DFT results

When a shorted SrNbO3(001)/PbTiO3(001)/SrNbO3(001) MFM stack (tetragonal P4mm ferroelectric, SrO electrode termination) (17 cation planes thick, ending in TiO2, cubic perovskite SrNbO3 strained to fit the film, abrupt single-domain model, at the interface that the polarization points away from) is calculated with r²SCAN+rVV10 (remark: not checked against measurements), the Ti(film)–Sr(electrode) contacts per unit interface area is 26.6 per nm², the minimum Ti(film)–Sr(electrode) interatomic distance d_min is 3.36 Å and the average Ti–Sr contact length (Ti in the film, Sr in the electrode) is 3.36 Å.
When a shorted capacitor of tetragonal (P4mm) PbTiO3 (001) between SrO-ended SrRuO3(001) electrodes (13 cation planes thick, ending in TiO2, cubic perovskite SrRuO3 strained to fit the film, abrupt single-domain model, polarity named as it started, at the interface that the polarization points away from) is calculated with r²SCAN+rVV10 (remark: not checked against measurements; the film lost most of its polarization as it relaxed), the Ti(film)–Sr(electrode) contacts per unit interface area is 26.6 per nm², the minimum Ti(film)–Sr(electrode) interatomic distance d_min is 3.35 Å, the average Ti–Sr contact length (Ti in the film, Sr in the electrode) is 3.35 Å, the Pb(film)–Sr(electrode) contacts per unit interface area is 6.6 per nm², the minimum Pb(film)–Sr(electrode) interatomic distance d_min is 3.93 Å and the average Pb–Sr contact length (Pb in the film, Sr in the electrode) is 3.93 Å.
When a shorted SrIrO3(001)/PbTiO3(001)/SrIrO3(001) MFM stack (tetragonal P4mm ferroelectric, SrO electrode termination) (17 cation planes thick, ending in TiO2, cubic perovskite SrIrO3 strained to fit the film, abrupt single-domain model, at the interface that the polarization points away from) is calculated with r²SCAN+rVV10 (remark: not checked against measurements), the Ti(film)–Sr(electrode) contacts per unit interface area is 26.6 per nm², the minimum Ti(film)–Sr(electrode) interatomic distance d_min is 3.36 Å, the average Ti–Sr contact length (Ti in the film, Sr in the electrode) is 3.36 Å, the Pb(film)–Sr(electrode) contacts per unit interface area is 6.6 per nm², the minimum Pb(film)–Sr(electrode) interatomic distance d_min is 4.01 Å and the average Pb–Sr contact length (Pb in the film, Sr in the electrode) is 4.01 Å.